Within rev-vdW-DF2, CH3CH2O on W(110) is found to have a shortest bond from adsorbate O to surface W of 2.12 Å, a C-H bond length within the adsorbate of 1.10 Å, a C-C bond length within the adsorbate of 1.51 Å and a C-O bond length within the adsorbate of 1.47 Å.